{"formula": "Sc₂CuGeN₄", "sg": "P-6m2", "case": "(11-20) slab, d_slab = 5.1 Å", "xc": "DFT-PBEsol", "density of states within about 0.2 eV of the Fermi energy [states/eV per atom]": 0.310}
{"formula": "YTaGa₆", "sg": "I4mm", "xc": "DFT-PBE", "density of states within about 0.2 eV of the Fermi energy [states/eV per atom]": 0.325, "polycrystalline shear modulus in the Voigt-Reuss-Hill approximation [GPa]": 53.41, "modulus of elasticity (Hill average) [GPa]": 132.1, "c11 [GPa]": 150.8, "c12 [GPa]": 59.01, "c13 [GPa]": 53.45}
{"formula": "CoFe", "sg": "Cmmm", "case": "(0 1 0) slab, d_slab = 10.0 Å", "xc": "PW91", "density of states within about 0.2 eV of the Fermi energy [states/eV per atom]": 0.980, "spin polarization near the Fermi level [%]": -68.68, "maximum local spin moment [Bohr magnetons]": 2.704}
{"formula": "Sn₂Si₃C₄Ge", "sg": "R3m", "xc": "DFT-r2SCAN", "density of states within about 0.2 eV of the Fermi energy [states/eV per atom]": 0.103}
{"formula": "rock-salt HfN", "sg": "Fm-3m", "xc": "DFT-r2SCAN", "density of states within about 0.2 eV of the Fermi energy [states/eV per atom]": 0.300, "average Fermi velocity [10⁵ m/s]": 11.06}
{"formula": "IrCoAl₂", "case": "(110)-cut slab, ca. 8 Å thick, outermost aluminum exchanged for titanium", "xc": "LDA (VWN)", "density of states within about 0.2 eV of the Fermi energy [states/eV per atom]": 0.785}
{"formula": "LiAg2Ga", "sg": "Fm-3m", "case": "(110) surface, 9.0 Å film", "xc": "DFT-PBE", "remark": "doubtful", "density of states within about 0.2 eV of the Fermi energy [states/eV per atom]": 0.274}
{"formula": "PtAl", "sg": "P4/mmm", "case": "(1 1 0) slab, d_slab = 13.7 Å", "xc": "AM05", "density of states within about 0.2 eV of the Fermi energy [states/eV per atom]": 0.333}